crystal; case; theory; remark; decadic logarithm of the rate of uptake on H-terminated Si normalised to that on SiO2 (150 °C)
hydrogen-terminated silicon (100) (2×1, one hydrogen per dimer atom) compared to amorphous SiO2 with 4.1 OH groups per square nanometer; "initial uptake of tricarbonyl(trimethylenemethane)ruthenium after the inhibitor trimethoxy(propyl)silane (100 Pa; a full layer wherever it stays), precursor at 10 Pa"; transition-state theory on HSE06-D3(BJ)//r2SCAN+rVV10 (no better than guessing on published processes); "r2SCAN+rVV10 missed its lab check on sticking probabilities; first steps on ideal surfaces, not a film's selectivity; one patch of a glass that a learned potential made; the reference surface relaxed to a lower form; the slab has a lower form; this approach missed its lab check on selectivity; uptake on H-terminated Si is rough"; -9.4